| compound | space group | case | method | remark | lowest plasmon energy for the most conductive or the average polarisation [eV] |
|---|---|---|---|---|---|
| CaPd2Si2 | I4/mmm | - | r2SCAN, for the best-conducting or the mean polarisation | - | 14.47 |
| Li$_{2}$HgAl | P4/mmm, #123 | wavelength: 350, thickness: 10 | PBEsol, for the best-conducting or the mean polarisation | - | 10.22 |
| LiTiPt$_{2}$ | Fm$\bar{3}$m, #225 | - | r2SCAN, for the best-conducting or the mean polarisation | above a zero of ε1 at 2.06 eV that is too damped to count | 10.31 |
| Li$_{4}$AgI | R$\bar{3}$m, #166 | - | r2SCAN+rVV10, for the best-conducting or the mean polarisation | - | 3.22 |